[rev-vdW-DF2] HfPt2Se4Te2 (space group Cm, No. 8), +2% (001) biaxial strain, out-of-plane dimension fixed: density of states within about 0.2 eV of the Fermi level = 0.229 states/eV per atom, energy relative to the unstrained cell = 7.889 meV/atom, mean in-plane stress, positive in tension = 2.614 GPa
[HSEsol] Sc2Hf3N4 (space group P-3m1, No. 164): density of states within about 0.2 eV of the Fermi level = 0.221 states/eV per atom
[DFT-PBEsol] Tl2WBr6 (space group Fm-3m), -3% biaxial strain in the (111) plane, other dimensions held: density of states within about 0.2 eV of the Fermi level = 0.902 states/eV per atom, energy relative to the unstrained cell = 9.666 meV/atom, mean in-plane stress, positive in tension = -2.028 GPa
[DFT-PBEsol] HfFeIr6 (space group Fm-3m, No. 225) (remark: not the ground state): density of states within about 0.2 eV of the Fermi level = 1.056 states/eV per atom, spin polarisation near the Fermi level = 30.28 %, largest spin moment on one atom = 2.418 μB
[BEEF-vdW] MgCdHg2Se4 (space group P4mm, No. 99), in the MgCdHg2S4 lattice: density of states within about 0.2 eV of the Fermi level = 0.372 states/eV per atom
[MVS] BaMg2Ni3 (space group P4/mmm): density of states within about 0.2 eV of the Fermi level = 0.801 states/eV per atom
[MGGAC] Zn3N2 (space group Fmmm), -3.6% uniaxial strain along [001]: density of states within about 0.2 eV of the Fermi level = 0.048 states/eV per atom
[DFT-HSE06] PtNi2Cu2Al5 (space group P4mm, No. 99): density of states within about 0.2 eV of the Fermi level = 0.207 states/eV per atom, shear modulus (Hill average) = 62.16 GPa, Young's modulus (Hill average) = 163.8 GPa, elastic constant C11 = 197.7 GPa, elastic constant C12 = 111.6 GPa, elastic constant C13 = 137.8 GPa
[DFT-r2SCAN] Sn2TiSe5Te (space group P3m1, No. 156): density of states within about 0.2 eV of the Fermi level = 0.218 states/eV per atom
[SCAN] Nb2CrMn (space group Fm-3m, No. 225): density of states within about 0.2 eV of the Fermi level = 0.821 states/eV per atom, mean Fermi velocity = 4.142 10⁵ m/s
[rMS-RPBEl] B2Sc3N4P (space group I-4m2, No. 119), in the B2Al3N4P lattice: density of states within about 0.2 eV of the Fermi level = 0.038 states/eV per atom
[DFT-HSE06] alpha-TiPd, -1% strain applied along the [001] axis: density of states within about 0.2 eV of the Fermi level = 0.797 states/eV per atom, mean Fermi velocity = 3.848 10⁵ m/s, energy relative to the unstrained cell = 0.989 meV/atom, uniaxial stress, positive in tension = -1.853 GPa